Simulation summary

Formula & System & Method & Remark & Result \\
\hline
wurtzite-structure AlN containing 8.33 at.% calcium and 8.33 at.% titanium relative to total cations & zero stress, one Al₄₀Ca₄Ti₄N₄₈ special quasirandom structure (SQS), single-domain & DFT-r2SCAN & the same calculation in r2SCAN+rVV10 missed its lab check & piezoelectric constant d33 7.8 pm/V; piezoelectric constant d31 -3.0 pm/V; piezoelectric constant d15 -2.9 pm/V; piezoelectric constant d33,f of a clamped film (along c) 5.45 pm/V \\
Gd-substituted wurtzite Ga₀.₇₅Sc₀.₂₅N (4.17% cation-site substitution) & zero stress, one Ga₃₄Sc₁₂Gd₂N₄₈ special quasirandom structure (SQS), single-domain & DFT-PBEsol & the same calculation in r2SCAN+rVV10 missed its lab check & piezoelectric constant d33 11.6 pm/V; piezoelectric constant d31 -4.6 pm/V; piezoelectric constant d15 -3.9 pm/V; piezoelectric constant d33,f of a clamped film (along c) 7.06 pm/V \\
wurtzite-structure GaN containing 16.7 at.% zinc and 16.7 at.% hafnium relative to total cations & zero stress, one Ga₃₂Zn₈Hf₈N₄₈ special quasirandom structure (SQS), single-domain & DFT-HSE06 & the same calculation in r2SCAN+rVV10 missed its lab check & piezoelectric constant d33 8.4 pm/V; piezoelectric constant d31 -3.3 pm/V; piezoelectric constant d15 -3.1 pm/V; piezoelectric constant d33,f of a clamped film (along c) 5.69 pm/V \\
HfO₂:(Gd,Nb) in the polar Pca2₁ phase, on 3.12% and 3.12% of cation sites respectively & fully relaxed, one Hf₃₀GdNbO₆₄ special quasirandom structure (SQS), single-domain, x_1 along the long axis and x_3 along P, with P referenced to fluorite & DFT-r2SCAN & not checked against measurements & piezoelectric constant d33 -1.6 pm/V; piezoelectric constant d31 -4.3 pm/V; piezoelectric constant d32 -1.7 pm/V; piezoelectric constant d15 -3.5 pm/V; piezoelectric constant d24 7.1 pm/V; piezoelectric constant d33,f of a clamped film (along c) -3.35 pm/V \\
ZrO₂ (polar orthorhombic, Pca2_1) co-doped with Al on 6.25% and Ce on 3.12% of cation sites, with charge-compensating vacancies on 1.56% of the O sublattice & fully relaxed, one Zr₂₉Al₂CeO₆₃ special quasirandom structure (SQS), single-domain, x_1 along the long axis and x_3 along P, with P referenced to fluorite & DFT-r2SCAN & not checked against measurements & piezoelectric constant d33 -2.4 pm/V; piezoelectric constant d31 -3.0 pm/V; piezoelectric constant d32 -2.8 pm/V; piezoelectric constant d15 -2.9 pm/V; piezoelectric constant d24 11.5 pm/V; piezoelectric constant d33,f of a clamped film (along c) -4.12 pm/V \\
Hf₀.₅Zr₀.₅O₂:(Lu,Ta) in the polar Pca2₁ phase, on 6.25% and 6.25% of cation sites respectively & fully relaxed, one Hf₁₄Zr₁₄Lu₂Ta₂O₆₄ special quasirandom structure (SQS), single-domain, x_1 along the long axis and x_3 along P, with P referenced to fluorite & DFT (LDA) & not checked against measurements & piezoelectric constant d33 -2.9 pm/V; piezoelectric constant d31 -1.3 pm/V; piezoelectric constant d32 -2.1 pm/V; piezoelectric constant d15 -1.8 pm/V; piezoelectric constant d24 8.4 pm/V; piezoelectric constant d33,f of a clamped film (along c) -4.15 pm/V \\
polar orthorhombic (Pca21) ZrO2 with Ge on 6.25% of the cation sites, with the dopants filling adjacent cation planes in turn, normal to the polar phase's c axis & stress-free, Zr30Ge2O64 cell, single domain, axis 1 the long one and 3 along the polarization as counted from fluorite & DFT-r2SCAN & not checked against measurements; uncertain, as one strain is very soft & piezoelectric constant d33 -1.0 pm/V; piezoelectric constant d31 -3.9 pm/V; piezoelectric constant d32 -7.5 pm/V; piezoelectric constant d15 -19.5 pm/V; piezoelectric constant d24 11.5 pm/V \\
B4 AlN with 2.08% cation deficiency and 2.08% nitrogen deficiency in the form of charge-compensating vacancies & σ = 0, Al₄₇N₄₇ supercell, monodomain & DFT-r2SCAN & - & piezoelectric constant d33 5.8 pm/V; piezoelectric constant d31 -2.4 pm/V; piezoelectric constant d15 -2.5 pm/V; piezoelectric constant d33,f of a clamped film (along c) 4.43 pm/V \\
polar orthorhombic (Pca21) ZrO2 with La on 6.25% of the cation sites and H on 3.12% of the anion sites & stress-free, one quasi-random Zr30La2O62H2 cell, single domain, axis 1 the long one and 3 along the polarization as counted from fluorite & DFT-PBEsol & not checked against measurements & piezoelectric constant d33 -2.8 pm/V; piezoelectric constant d31 -2.6 pm/V; piezoelectric constant d32 -2.8 pm/V; piezoelectric constant d15 -3.4 pm/V; piezoelectric constant d24 8.6 pm/V; piezoelectric constant d33,f of a clamped film (along c) -4.62 pm/V \\
sulfur-substituted Zn₀.₆₇Mg₀.₃₃O in the wurtzite structure at an anion-site concentration of 2.08% & zero stress, one Zn₃₂Mg₁₆O₄₇S special quasirandom structure (SQS), single-domain & DFT-PBEsol & the same calculation in r2SCAN+rVV10 missed its lab check & piezoelectric constant d33 14.9 pm/V; piezoelectric constant d31 -6.9 pm/V; piezoelectric constant d15 -11.4 pm/V; piezoelectric constant d33,f of a clamped film (along c) 7.47 pm/V \\
La-doped ferroelectric orthorhombic ZrO₂ (Pca2_1, 12.5% of cation sites) with charge-compensating vacancies on 3.12% of the O sites and the dopants successively filling adjacent cation planes perpendicular to the a axis & σ = 0, Zr₂₈La₄O₆₂ simulation cell, monodomain, direction 1 = longest axis, direction 3 = +P defined from the fluorite structure & r2SCAN+rVV10 & not checked against measurements; a more distorted form of the stress-free polar phase is lower & piezoelectric constant d33 -0.5 pm/V; piezoelectric constant d31 0.5 pm/V; piezoelectric constant d32 -8.0 pm/V; piezoelectric constant d15 -2.4 pm/V; piezoelectric constant d24 6.3 pm/V; piezoelectric constant d33,f of a clamped film (along c) -2.61 pm/V \\
Pca2₁ Hf₀.₅Zr₀.₅O₂ with 6.25% Pb on cation sites, compensated by vacancies on 3.12% of O sites & fully relaxed, one Hf₁₅Zr₁₅Pb₂O₆₂ special quasirandom structure (SQS), single-domain, x_1 along the long axis and x_3 along P, with P referenced to fluorite & DFT (LDA) & not checked against measurements & piezoelectric constant d33 -2.9 pm/V; piezoelectric constant d31 -1.2 pm/V; piezoelectric constant d32 -3.5 pm/V; piezoelectric constant d15 -1.6 pm/V; piezoelectric constant d24 7.9 pm/V; piezoelectric constant d33,f of a clamped film (along c) -4.49 pm/V \\
wurtzite-structure GaN containing 4.17 at.% magnesium and 2.08 at.% tantalum relative to total cations & zero stress, one Ga₄₅Mg₂TaN₄₈ special quasirandom structure (SQS), single-domain & DFT-r2SCAN & the same calculation in r2SCAN+rVV10 missed its lab check & piezoelectric constant d33 2.9 pm/V; piezoelectric constant d31 -1.4 pm/V; piezoelectric constant d15 -2.9 pm/V; piezoelectric constant d33,f of a clamped film (along c) 2.12 pm/V \\
polar orthorhombic HfO₂ (Pca2₁) with N on 6.25% of anion sites, charge-compensated by vacancies on 3.12% of O sites & σ = 0, Hf₃₂O₅₈N₄ simulation cell, monodomain, direction 1 = longest axis, direction 3 = +P defined from the fluorite structure & r2SCAN+rVV10 & not checked against measurements & piezoelectric constant d33 -0.2 pm/V; piezoelectric constant d31 0.0 pm/V; piezoelectric constant d32 -2.1 pm/V; piezoelectric constant d15 -0.7 pm/V; piezoelectric constant d24 11.6 pm/V; piezoelectric constant d33,f of a clamped film (along c) -0.87 pm/V \\
selenium-substituted Zn₀.₆₇Mg₀.₃₃O in the wurtzite structure at an anion-site concentration of 8.33% & zero stress, one Zn₃₂Mg₁₆O₄₄Se₄ special quasirandom structure (SQS), single-domain & r2SCAN+rVV10 & this method missed its lab check & piezoelectric constant d33 13.9 pm/V; piezoelectric constant d31 -6.5 pm/V; piezoelectric constant d15 -11.4 pm/V; piezoelectric constant d33,f of a clamped film (along c) 7.25 pm/V \\
wurtzite ZnO with In on 12.5% of the cation sites and compensating vacancies on 6.25% of the cation sites & stress-free, one quasi-random Zn39In6O48 cell, single domain & DFT (LDA) & the same calculation in r2SCAN+rVV10 missed its lab check; the gap is narrow, which makes responses unsure & piezoelectric constant d33 16.6 pm/V; piezoelectric constant d31 -7.0 pm/V; piezoelectric constant d15 -12.3 pm/V; piezoelectric constant d33,f of a clamped film (along c) 8.74 pm/V \\
wurtzite-structure ZnO containing 16.7 at.% lithium and 16.7 at.% boron relative to total cations & zero stress, one Zn₃₂Li₈B₈O₄₈ special quasirandom structure (SQS), single-domain & DFT-r2SCAN & the same calculation in r2SCAN+rVV10 missed its lab check & piezoelectric constant d33 14.1 pm/V; piezoelectric constant d31 -6.2 pm/V; piezoelectric constant d15 -9.2 pm/V; piezoelectric constant d33,f of a clamped film (along c) 8.15 pm/V \\
wurtzite AlN with Gd on 16.7% of the cation sites & stress-free, one quasi-random Al40Gd8N48 cell, single domain & DFT-PBEsol & the same calculation in r2SCAN+rVV10 missed its lab check & piezoelectric constant d33 9.7 pm/V; piezoelectric constant d31 -4.3 pm/V; piezoelectric constant d15 -4.9 pm/V; piezoelectric constant d33,f of a clamped film (along c) 6.17 pm/V \\
Gd-substituted wurtzite GaN (41.7% cation-site substitution) & zero stress, one Ga₂₈Gd₂₀N₄₈ special quasirandom structure (SQS), single-domain & DFT (LDA) & the same calculation in r2SCAN+rVV10 missed its lab check & piezoelectric constant d33 20.0 pm/V; piezoelectric constant d31 -9.3 pm/V; piezoelectric constant d15 -7.8 pm/V; piezoelectric constant d33,f of a clamped film (along c) 8.76 pm/V \\
polar orthorhombic Hf₀.₅Zr₀.₅O₂ (space group 29) with a cation-site Ti fraction of 9.38% & fully relaxed, one Zr₁₅Hf₁₄Ti₃O₆₄ special quasirandom structure (SQS), single-domain, x_1 along the long axis and x_3 along P, with P referenced to fluorite & r2SCAN+rVV10 & not checked against measurements & piezoelectric constant d33 -4.1 pm/V; piezoelectric constant d31 -11.6 pm/V; piezoelectric constant d32 -3.2 pm/V; piezoelectric constant d15 -7.0 pm/V; piezoelectric constant d24 5.9 pm/V; piezoelectric constant d33,f of a clamped film (along c) -6.80 pm/V \\
wurtzite AlN with Gd on 8.33% of the cation sites & stress-free, one quasi-random Al44Gd4N48 cell, single domain & DFT-PBEsol & the same calculation in r2SCAN+rVV10 missed its lab check & piezoelectric constant d33 8.1 pm/V; piezoelectric constant d31 -3.4 pm/V; piezoelectric constant d15 -3.7 pm/V; piezoelectric constant d33,f of a clamped film (along c) 5.56 pm/V \\
wurtzite-structure GaN containing 16.7 at.% calcium and 16.7 at.% germanium relative to total cations & zero stress, one Ga₃₂Ca₈Ge₈N₄₈ special quasirandom structure (SQS), single-domain & DFT-r2SCAN & the same calculation in r2SCAN+rVV10 missed its lab check & piezoelectric constant d33 4.3 pm/V; piezoelectric constant d31 -2.1 pm/V; piezoelectric constant d15 -4.0 pm/V; piezoelectric constant d33,f of a clamped film (along c) 2.78 pm/V \\
Pca2₁ HfO₂ with 12.5% Al on cation sites, compensated by vacancies on 3.12% of O sites & fully relaxed, one Hf₂₈Al₄O₆₂ special quasirandom structure (SQS), single-domain, x_1 along the long axis and x_3 along P, with P referenced to fluorite & DFT-r2SCAN & not checked against measurements; a more distorted form of the stress-free polar phase is lower; uncertain, as one strain is very soft & piezoelectric constant d33 -6.8 pm/V; piezoelectric constant d31 -9.7 pm/V; piezoelectric constant d32 1.3 pm/V; piezoelectric constant d15 -1.6 pm/V; piezoelectric constant d24 3.1 pm/V \\
Pca2₁ ZrO₂ with 12.5% Dy on cation sites, compensated by vacancies on 3.12% of O sites & fully relaxed, one Zr₂₈Dy₄O₆₂ special quasirandom structure (SQS), single-domain, x_1 along the long axis and x_3 along P, with P referenced to fluorite & r2SCAN+rVV10 & not checked against measurements; a more distorted form of the stress-free polar phase is lower & piezoelectric constant d33 -2.2 pm/V; piezoelectric constant d31 1.3 pm/V; piezoelectric constant d32 -3.2 pm/V; piezoelectric constant d15 0.5 pm/V; piezoelectric constant d24 11.4 pm/V; piezoelectric constant d33,f of a clamped film (along c) -2.91 pm/V \\